Simulation summary

PET-MAD-S 1.6+D3(BJ) (machine-learned potential) predicts that PbSi2C3 (Imm2) (+2.4% uniaxial strain along [010]) has a mean atomic volume of 12.6 Å³/atom.